{"compound": "hafnium(IV) oxide", "space_group": "Pca2₁", "system": "nitrogen-vacancy pair (N_O–V_O), charge 0, spin 1/2, on the O site with 3 Hf at a mean 2.10 Å and the O site with 4 Hf at a mean 2.18 Å, about C1 symmetry, nucleus: Hf with 6 O at 2.06 to 2.26 Å and 1 N at 2.14 Å, 6.39 Å from the atom with the most spin", "method": "PBEsol on HSE06 geometries", "remark": "hardly checked against measurements for such a metal; the electron may be partly the host's own; the orbital term is left out, and may be large; the isotropic part lacks core polarization", "isotropic ¹⁷⁷Hf hyperfine coupling a [MHz]": 28.7, "axial ¹⁷⁷Hf hyperfine coupling b (A∥ = a + 2b) [MHz]": 0.89}